compound & space group & system & functional & remark & result \\
\hline
wurtzite aluminum nitride & P6$_{3}$mc, no. 186 & Zn$_{Al}$-Li$_{Al}$ associate, in its lowest form at each charge & DD-r2SCAN & the pair may not be bound; not checked against measurements & transition level above valence band (-1/-2) 2.20 eV; pressure coefficient of the transition level's height above the valence band (-1/-2) 0 meV/GPa; pressure coefficient of the transition level's depth below the conduction band (-1/-2) 44 meV/GPa \\
diamond cubic silicon & - & Cl$_{i}$-Bi$_{Si}$ associate, net spin 1 μB at charge +1 and 0 μB at charge 0 & HSE06 & it has rearranged away from the named sites; one charge is never the lowest (negative U); the pair isn't bound at some charges & transition level above valence band (+1/0) 0.46 eV; transition level below conduction band (+1/0) 0.68 eV \\
ferroelectric SBT & - & Ru$_{Bi}$ center & G0W0@r2SCAN + r2SCAN relaxation energies & less sure for a partly filled d or f shell; the host's gap is unsure; not converged with the cell's size; not checked against measurements & transition level above valence band (0/-1) 3.39 eV \\
theta-aluminium oxide & - & V$_{O}$ center, on the O site with 3 Al neighbours at a mean 1.79 Å, net spin 0 μB at charge 0 and 1 μB at charge -1 & HISS & this method missed its lab check & transition level above valence band (0/-1) 7.32 eV; transition level below conduction band (0/-1) 0.51 eV \\
LiNbO3-type lithium tantalate & - & P$_{Ta}$ center & HSE06 & the carriers may be the host's own; a charge may not be stable; the host's gap is unsure & transition level above valence band (+4/+2) 1.73 eV; transition level below conduction band (+4/+2) 3.70 eV \\
beta-Ga2O3 & C2/m & Au on Ga's site, on the Ga site with 6 O neighbours at a mean 2.00 Å, net spin 0 μB at charge 0 and 1 μB at charge -1 & HISS & this method missed its lab check & transition level above valence band (0/-1) 3.79 eV; transition level below conduction band (0/-1) 1.60 eV \\
Pb2ZrTiO6 & R3m & Ru on Zr's site & HSE06 & less sure for a partly filled d or f shell; a charge may not be stable; the host's gap is unsure & transition level above valence band (+3/+2) 0.25 eV; transition level below conduction band (+3/+2) 3.67 eV; transition level above valence band (+2/+1) 0.35 eV; transition level below conduction band (+2/+1) 3.57 eV \\
4H-silicon carbide & - & O$_{i}$-Mg$_{Si}$ associate, in its lowest form at each charge & r²SCAN & not checked against measurements & transition level above valence band (0/-1) 0.58 eV; pressure coefficient of the transition level's height above the valence band (0/-1) 5 meV/GPa; pressure coefficient of the transition level's depth below the conduction band (0/-1) -3 meV/GPa \\